Computed values

formula & space group & system & theory & remark & result \\
\hline
bare Ru(0001) & - & reaction Ru(tmm)(CO)3 → Ru(tmm)(CO)2* + CO* (Ru(tmm)(CO)3 = tricarbonyl(trimethylenemethane)ruthenium) at a full inhibitor layer of pentanenitrile (bound by BuCN → C5H8N* + ½ H2; 2.5 per nm²), 1.57 nm² cell & optB88-vdW//r²SCAN+rVV10 & not checked against measurements; the inhibitors move aside, over an unknown barrier & reaction energy (from the separated reactants to the adsorbed products) -0.50 eV \\
clean Mo(110) & - & C atom (bonded to 3 H and N; one of 8 alike) of intact adsorbed Zr(NMe2)4, adsorbed at an areal density of 0.89/nm² & PBEsol ΔSCF on r²SCAN+rVV10 geometries & not checked against measurements & core-level C 1s binding-energy shift (relative to C bonded to 3 H and N in gaseous Zr(NMe2)4, after adding the adsorbate-free surface's work function) -0.70 eV \\
BaCu2Ga & R-3m & r2SCAN structure & r²SCAN + Boltzmann transport with a constant mean free path & this method missed its lab check; so anisotropic that a polycrystal's value can lie far from the mean & apparent carrier density from the size of the mean Hall coefficient at 295 K 3.91 ×10²² cm⁻³; Hall mobility at 295 K per nm of mean free path 1.11 cm²/(V s) \\
a-InGaO (In:Ga = 3:1) & - & In atom (bonded to 6 O; 3.86 Å from the defect) at interstitial H (charge -1; as a hydroxyl; nearest metals In at 2.6 Å, In at 2.7 Å, In at 2.8 Å, In at 2.9 Å and In at 3.1 Å) & LAK on r²SCAN geometries & such values missed their lab check, which had only other elements; a learned potential made the glass; it may ionize in a larger cell; metals trap two of the electrons, and in HSE06 such forms are almost never as stable as charge +1 & quadrupole coupling C_Q of ¹¹⁵In 214 MHz \\
gaseous Ru(iPr-fmd)3 & - & iPr-fmd: N,N'-diisopropylformamidinato & PBE0-D3(BJ) & - & dipole moment 0.52 D; HOMO energy -4.91 eV; calculated HOMO-LUMO gap 3.26 eV; zero-point energy 1710.0 kJ/mol; standard entropy at 298 K 879 J/(mol K); harmonic wavenumber of the strongest infrared band 1638 cm-1 \\
clean Si0.5Ge0.5(001)-2×1 & - & gain peak (mostly the Ge-H stretch of GeH3 bonded to Si) in the infrared difference spectrum (after less before, reacting groups only, field normal to the surface, 20 cm-1 line width) of the step GeH4(g) → GeH3* + H* (at the two atoms of one dimer (bare Si and bare Si)), lateral cell size 2.5 nm² & r²SCAN+rVV10 & not checked against measurements; this method's intensities are noisy on Si and Ge, and weak ones by twofold or more; the product may have lower forms & infrared intensity gained (per cell, as that of one line of the same height) 35 km/mol \\
fourth transition state in the aqueous cleavage of the Ta-O bond of TaO(OH)2-OTaO(OH)2 (a cluster model of Ta2O5) by H2O2 (keeping its O-O bond) & - & 3 further explicit waters, etchant at 1 mol/L, a path on which the metal first binds the new group; at this point: 2 H transfers & B3LYP-D4/C-PCM & - & Ta-O distance (bond to the leaving group) 2.028 Å; magnitude of the imaginary frequency 673 cm-1 \\
polar o-ZrO2 with 3.12% of the cations replaced by Ba and 1.56% of the O sites left vacant as compensation & - & relaxed lattice parameters and positions (zero stress), one Zr31BaO63 SQS, no configurational averaging & r²SCAN+rVV10 & not checked against measurements & calculated band gap (counting any defect levels) 4.21 eV \\
clean C54-TiSi2(001) & - & reaction C3H9Si* + H2O → C3H10Si + OH* at a full inhibitor layer of (dimethylamino)trimethylsilane (bound by SiMe3(NMe2) → SiC3H9* + C2H6N*; 1.3 per nm²), 1.57 nm² slab cell, gas phase at 10 Pa & transition-state theory on r²SCAN+rVV10 & this method missed its lab check on layers' densities and losses; the slab has a lower form; with estimated vibrations & log10 of the net rate per site in s⁻¹, ignoring competing reactions (150 °C) 3.1; log10 of the net rate per site in s⁻¹, ignoring competing reactions (250 °C) 2.7; log10 of the net rate per site in s⁻¹, ignoring competing reactions (350 °C) 2.5; log10 of the net rate per site in s⁻¹, ignoring competing reactions (450 °C) 2.3 \\
added Ru atom in a-Si:H (H content 10 at.%) & - & EF = Eg/2 above the VBM & r2SCAN & not checked against measurements; a learned potential made the glass & most stable charge state 0.00 e \\
elementary step CCHN* → CHC* + N* at the Al/Ni-terminated (110) surface of NiAl & - & - & optB88-vdW//rev-vdW-DF2 & not checked against measurements & reaction energy (each species adsorbed separately) -0.09 eV \\
H2/RhAl(110) with mixed Al/Rh termination & - & - & r²SCAN+rVV10//rev-vdW-DF2 & the same calculation in rev-vdW-DF2 missed its lab check on binding energies & harmonic free energy of adsorption at 10 Pa (200 °C) 0.24 eV; harmonic free energy of adsorption at 10 Pa (300 °C) 0.44 eV; harmonic free energy of adsorption at 10 Pa (400 °C) 0.63 eV \\
one added water molecule (whole or as two hydroxyls) in amorphous In-Zn oxide (In:Zn = 1:5) & - & at a site beside a void where it rests at charge 0 as two hydroxyls, with O bonded to Zn at 2.03 Å, Zn at 2.07 Å, In at 2.19 Å, and O bonded to Zn at 1.96 Å, Zn at 1.96 Å, Fermi level at the conduction band minimum, against water vapour & r2SCAN & a learned potential made the glass; not checked against measurements, and a related check on crystals missed; without dispersion; one site in one model & formation energy (charge 0) -1.38 eV \\
bare W(110) surface relative to amorphous SiO2 with 4.1 OH nm⁻² & - & initial uptake of trichloro(cyclopentadienyl)hafnium after the inhibitor acetylacetone (enol) (100 Pa; a layer with a one-molecule gap in each cell wherever it stays), precursor partial pressure 10 Pa & transition-state theory on rev-vdW-DF2//r²SCAN+rVV10 (no better than guessing on published processes) & this method missed its lab check on sticking probabilities; first steps on ideal surfaces, not a film's selectivity; one patch of a glass that a learned potential made; the slab has a lower form; this approach missed its lab check on selectivity; uptake on SiO2 may be too low; uptake on W(110) may be too high & log10 of the uptake rate on W(110) over that on SiO2 (150 °C) 2.3; log10 of the uptake rate on W(110) over that on SiO2 (250 °C) 3.1 \\
clean TiN(100) surface & - & HfCl4 adsorbed on a full inhibitor layer of aniline (bound by aniline → C6H6N* + ½ H2; 4.5 per nm²), lateral cell area: 1.78 nm² & optB88-vdW//r²SCAN+rVV10 & not checked against measurements & molecular adsorption energy (negative if bound) -0.43 eV \\
interstitial H in amorphous In-Ga oxide (In:Ga = 2:1) & - & 180-atom sample no. 8 & HSE06 + transition-state theory with r²SCAN prefactors & a learned potential made the glass; the activation energy is too high, to judge by measurements & log10 of the defect's diffusivity in cm²/s (charge +1, at 100 °C) -19.5; log10 of the defect's diffusivity in cm²/s (charge +1, at 200 °C) -15.6; log10 of the defect's diffusivity in cm²/s (charge +1, at 300 °C) -13.1; log10 of the defect's diffusivity in cm²/s (charge +1, at 400 °C) -11.3 \\
amorphous mixed oxide of indium, gallium and zinc in the atomic proportions 5:1:6 & - & O atom (bonded to 4 In and 1 Ga; to 3 In and 1 Ga without the defect; 3.37 Å from the defect) at interstitial H (charge -1; as H on metal; nearest metals Zn at 1.6 Å, In at 2.0 Å, Zn at 3.0 Å, Ga at 3.1 Å and Zn at 3.2 Å) & LAK on r²SCAN geometries & such values missed their lab check; a learned potential made the glass; usually not the lowest form at this charge & quadrupole coupling C_Q of ¹⁷O 2.95 MHz \\
elementary step SiHF2* + * → SiF2* + H* on CoSi2(111) with Si termination & - & - & r²SCAN+rVV10//rev-vdW-DF2 & not checked against measurements & reaction energy (each species adsorbed separately) -0.32 eV \\
wurtzite zinc(II) oxide & - & zinc vacancy neighboring a nitrogen atom occupying an oxygen lattice site (V_{Zn}–N_{O}), charge 0, spin 1/2, about C1 symmetry, nucleus: Zn with 4 O at 1.94 to 2.06 Å, 2.89 Å from the atom with the most spin & PBEsol on HSE06 geometries & this charge is never the stable one & quadrupole coupling eQVzz/h of ⁶⁷Zn 20.3 MHz; net spin on the atom (in its Voronoi cell) 0.007 electrons \\
amorphous mixed oxide of indium, gallium and zinc in the atomic proportions 1:3:2 & - & O atom (neighbours Zn at 1.93 Å (which has 4 O), Ga at 2.03 Å (5 O), In at 2.16 Å (6 O); 3.89 Å from the defect) at an O vacancy holding one H (charge -1; as H on metal; the missing O was bonded to 1 In, 1 Ga and 1 Zn; nearest metals Zn at 1.8 Å, In at 2.3 Å, Ga at 2.8 Å, Zn at 3.2 Å and Ga at 3.5 Å) & HSE06 on r²SCAN geometries & such values missed their lab check; a learned potential made the glass; metals trap two of the electrons, and in HSE06 such forms are almost never as stable as charge +1; includes a lasting rearrangement of the glass; the sign means little, as η is near 1 & quadrupole coupling C_Q of ¹⁷O 4.42 MHz; field-gradient asymmetry η 0.92 \\
H-passivated Si(100)-2×1 with each dimer atom bonded to one H & - & reaction Si-H* + Ru(EtCp)(dmpd) → Si-Ru(dmpd)* + EtCpH (with further changes of bonds; Ru(EtCp)(dmpd) = (2,4-dimethylpentadienyl)(ethylcyclopentadienyl)ruthenium), lateral cell area: 1.18 nm² & HSE06-D3(BJ)//r²SCAN+rVV10 & not checked against measurements; other bonds change too & reaction energy (from the separated reactants to the separated products) 0.48 eV; desorption energy of the gaseous product 0.21 eV \\
vapor-phase GeCl2(OH) splitting into neutral GeCl2 and OH fragments & - & - & CCSD(T)//ωB97X-D3(BJ) & not checked against measurements & bond dissociation energy at 0 K 2.22 eV \\
Ti single atom + 21.8° 5/7 tilt GB (B-B bonds) in free-standing h-BN monolayer & - & adsorbed from above, 96-atom sheet supercell & r²SCAN+rVV10 & the cell has a second, opposite boundary & highest filled level relative to the vacuum (on the atom's side) -3.44 eV; lowest empty level relative to the vacuum (on the atom's side) -2.52 eV \\
amorphous Al2O3 with 7.2 OH per 100 Å² of surface & - & reaction [C2H5O]* + Hf(NMe2)4 → NMe2* + [C2H5O]Hf(NMe2)3 (Hf(NMe2)4 = tetrakis(dimethylamido)hafnium) at a full inhibitor layer of ethanol (bound by EtOH + OH* → C2H5O* + H2O; 5.4 per nm²), 1.11 nm² slab cell, gas phase at 10 Pa & transition-state theory on optB88-vdW//r²SCAN+rVV10 & not checked against measurements; from a constrained structure, not a true saddle; one patch of a glass that a learned potential made; the products lie above the transition state; the slab has a lower form; with estimated vibrations & Arrhenius activation energy of the reaction from the adsorbed state (250 °C) 1.18 eV; log10 of the rate constant of the reaction from the adsorbed state in s⁻¹ (250 °C) -1.4; log10 of the reaction probability per collision (250 °C) -11.4 \\
gas-phase reaction Al(tBu)Cl2 → AlCl2 + tBu & - & - & a collision-limit estimate on r²SCAN-D4//PBE0-D3(BJ) & not checked against measurements & log10 of an upper bound on the high-pressure rate constant in s⁻¹ (200 °C) -9.5; log10 of an upper bound on the high-pressure rate constant in s⁻¹ (300 °C) -4.5; log10 of an upper bound on the high-pressure rate constant in s⁻¹ (400 °C) -1.1 \\
gas-phase reaction B(nPr)Cl2 → BHCl2 + propene & - & - & PBE0-D3(BJ) & - & magnitude of the transition state's imaginary frequency 330 cm-1; C-H distance in the transition state (breaking bond) 1.833 Å; B-C distance in the transition state (breaking bond) 1.772 Å; B-H distance in the transition state (forming bond) 1.224 Å \\
aqueous equilibrium [Sc(H2O)7]³⁺ + C2H4O7P2⁴⁻ ⇌ [Sc(C2H5O7P2)(OH)(H2O)3]⁻ + 3 H2O & - & ligand, in any protonation state: 1-hydroxyethane-1,1-diphosphonate & r²SCAN-D4/SMD//B3LYP-D4 with no outer waters & the same calculation in ωB97M-V/SMD missed its lab check; the method's mean absolute error on like measurements is 8.8 log units & log10 of the binding constant at 25 °C 48.4 \\
the gas-phase reaction [Ca(NMe2)2]2 → 2 Ca(NMe2)2 & - & - & ωB97M(2)//PBE0-D3(BJ) & not checked against measurements & dissociation enthalpy at 298 K 277.8 kJ/mol \\
t-Hf0.5Zr0.5O2:Yb (P42/nmc) with 6.25% Yb on the cation sublattice and 1.56% charge-compensating V_O on the O sublattice & - & relaxed lattice parameters and positions (zero stress), one Hf15Zr15Yb2O63 SQS, no configurational averaging & r2SCAN & not checked against measurements & shortest edge of the pseudocubic cell 5.088 Å; middle edge of the pseudocubic cell 5.094 Å; longest edge of the pseudocubic cell 5.189 Å \\
orthorhombic dinickel silicide & - & r2SCAN-relaxed structure, b < a < c & HSE06 + Boltzmann transport with a constant mean free path & the same calculation in r2SCAN missed its lab check; the mean Hall coefficient's sign depends on the scattering that is assumed & ordinary weak-field Hall coefficient at 295 K (negative if electron-like) (field along a) -0.271 ×10⁻¹⁰ m³/C; ordinary weak-field Hall coefficient at 295 K (negative if electron-like) (field along b) -2.36 ×10⁻¹⁰ m³/C; ordinary weak-field Hall coefficient at 295 K (negative if electron-like) (field along c) -0.117 ×10⁻¹⁰ m³/C; ordinary weak-field Hall coefficient at 295 K (negative if electron-like) (averaged over directions) -0.915 ×10⁻¹⁰ m³/C \\
cubic diamond (carbon) & - & platinum substitutional (Pt_{C}), defect charge +1, spin moment 1 μB, 1×10²⁰ defects per cm³, phonon-electron scattering not included & r²SCAN + T-matrix and Boltzmann transport & this method missed its lab check on dopants that give free carriers; leaves out scattering by the defect's spin or reorientation; rough, as its electronic state depends on the k-points; the force constants are rough & lattice thermal conductivity at 300 K (with only the defect's mass change) 491 W/(m K); lattice thermal conductivity at 300 K (with only the defect's force-constant change) 493 W/(m K) \\
CH3Cl adsorbed on the (111) facet of NiSi2 with Si as the terminating layer & - & - & detailed balance with unit sticking on r²SCAN+rVV10//rev-vdW-DF2 & the same calculation in rev-vdW-DF2 missed its lab check on binding energies & log10 of the desorption rate constant in s⁻¹ (200 °C) 12.0; log10 of the desorption rate constant in s⁻¹ (300 °C) 12.3; log10 of the desorption rate constant in s⁻¹ (400 °C) 12.4 \\